Within r2SCAN, CdAlInO4 in Imma is found to have a shear modulus (Hill average) of 62.00 GPa, a Young's modulus (Hill average) of 165.1 GPa, an energy of mixing from CdIn2O4 and CdAl2O4 in the Fd-3m structure of 33.87 meV/atom, a Poisson's ratio (Hill average) of 0.331, a longitudinal speed of sound in a polycrystal of 6.272 km/s and a transverse speed of sound in a polycrystal of 3.150 km/s.
AgNCS in P2_1/m was studied in LDA (remark: doubtful), where its hole mass (harmonic mean over directions) equals 0.665 m_e.
Nitrogen at the oxygen position (N_O) (site 1 of 3) in Mg5ZnO6 in R32 (site fraction 1/24) was studied in r2SCAN, where its calculated widest gap near the Fermi level equals 1.853 eV and its calculated gap between filled and empty levels equals 1.265 eV.
The (100) surface of ScSeS in P-1 (11.2 Å film) was studied in PBEsol, where its electron affinity equals 4.15 eV.
V3Ag2SbS6 in P31m was studied in r2SCAN, where its density of states within about 0.4 eV of the Fermi level equals 0.538 states/eV per atom.
Within PBEsol, gallium at the tin position (Ga_Sn) in SnGe2Si5 in Amm2 (site fraction 1/4) is found to have a substitution energy of -0.19 eV.
Within LDA, a two-dimensional crystal of Li2HfBr6 in P-31m (1L nanosheet) is found to have a calculated band gap of 3.23 eV.
Within r2SCAN, tantalum at the hafnium position (Ta_Hf) (site 2 of 2) in Hf2ZrTi3N6 in P3m1 (site fraction 1/8) is found to have a lattice constant a of 3.045 Å, a lattice constant c of 15.86 Å, a mean distance from the doped site to its 6 nearest neighbours of 2.195 Å and a change in volume per atom of -0.480 %.
Neutral interstitial lithium (Li_i) in RbLiTeCl6 in P312 (supercell size: 27 atoms, reference: pure elements) was studied in SevenNet-l3i5 (machine-learned potential), where its defect formation energy equals -2.72 eV.
Within PBEsol, phosphorus at the oxygen position (P_O) (site 2 of 5) in monoclinic lutetium sesquioxide (site fraction 1/18) is found to have a calculated gap between filled and empty levels of 0.520 eV.
A two-dimensional crystal of SnTeS4 in C2/m (1L nanosheet) was studied in LDA, where its calculated smallest direct gap equals 1.085 eV.
A neutral palladium antisite on the silicon site (Pd_Si) in dipalladium silicide in P4/nmm (24-site supercell, μ_Si at the Si-rich limit) was studied in r2SCAN, where its defect formation energy equals 3.50 eV.
Within PBEsol, titanium at the tantalum position (Ti_Ta) in TaW7 in P-4m2 (site fraction 1/4) is found to have a density of states within about 0.4 eV of the Fermi level of 0.549 states/eV per atom.
A neutral germanium vacancy (Vac_Ge) in V6WGe in Pm-3 (supercell size: 32 atoms) was studied in optPBE-vdW, where its density of states within about 0.4 eV of the Fermi level equals 1.143 states/eV per atom.
La2PtSi2(010) in C2/m (6.4 Å thick film) was studied in SevenNet-0 (machine-learned potential), where its surface energy equals 0.98 J/m².
Au2SnBi(100) in Pmmn (11.0 Å thick film) was studied in r2SCAN, where its calculated band gap equals 0.00 eV.
W4Mo5(110) in I4/mmm (6.7 Å thick film) was studied in SOGGA, where its density of states within about 0.2 eV of the Fermi level equals 0.899 states/eV per atom.
MgLaNO in Pmc2_1 was studied in HSE12s, where its calculated widest gap near the Fermi level equals 2.123 eV and its calculated gap between filled and empty levels equals 2.123 eV.
Within PET-OMat-S (machine-learned potential), SrCa3Pd4Ag4 in Pmm2 is found to have a bulk modulus of 71 GPa.
Al substituting for Mg (site 3 of 4) in Mg4Pd5Sn6 in Cm (1 in 12) was studied in HSE06, where its density of states within about 0.4 eV of the Fermi level equals 0.326 states/eV per atom.
Within HSE06+D3(BJ), BiSb3Se4Te2 in Cm is found to have a calculated widest gap near the Fermi level of 0.635 eV and a calculated gap between filled and empty levels of 0.635 eV.
Within r2SCAN+rVV10, Cu substituting for Ni in inverse spinel NiFe2O4 in Imma (1 in 4) (remark: doubtful: it includes the strain energy of another functional's geometry) is found to have a substitution energy of 1.10 eV.
The (11-20) surface of CaYPd4Al2 in P-6m2 (6.5 Å film) was studied in HSE06, where its work function equals 3.69 eV.
Zr substituting for W (site 3 of 3) in Nb4W3C3N4 in P3m1 (8.33% Zr) was studied in PBEsol, where its density of states within about 0.4 eV of the Fermi level equals 0.236 states/eV per atom.
Bismuth at the arsenic position (Bi_As) (site 1 of 2) in Sc4As3Te in P6_3/mmc (Bi doping level: 16.7%) was studied in r2SCAN, where its lattice constant a equals 3.972 Å, its lattice constant c equals 26.28 Å, its mean distance from the doped site to its 6 nearest neighbours equals 2.961 Å and its change in volume per atom equals 3.605 %.
NiAuSn2(100) in Pmmn (7.7 Å thick film) was studied in HSE06, where its work function equals 4.42 eV.
Co2PtNi6 in C2/m was studied in HSE06, where its calculated band gap equals 0.00 eV.
Within HSE06, a neutral copper interstitial defect (Cu_i) in ScGeSbTe4 in Cm (supercell size: 42 atoms, reference: pure elements) (remark: doubtful: it includes the strain energy of another functional's geometry) is found to have a defect formation energy of -0.03 eV.
Lead at the indium position (Pb_In) in Ni2AuIn2 in P4/mbm (site fraction 1/12) was studied in BLYP, where its density of states within about 0.4 eV of the Fermi level equals 0.479 states/eV per atom.
K substituting for Ti in C54 TiSi2 in Fddd (25% K) was studied in r2SCAN, where its density of states within about 0.4 eV of the Fermi level equals 0.474 states/eV per atom.
Within PBEsol+DMFT, boron at the carbon position (B_C) in LiCoC4O4 in P-43m (B doping level: 12.5%) is found to have a largest lasting moment of a d shell in the paramagnet of 0.371 μB and a largest instantaneous moment of a d shell of 1.321 μB.
Within r2SCAN+D3(BJ)-ATM, In3GaP2Sb2(11-20) in R3m (4.3 Å thick film) is found to have a surface energy of 0.53 J/m².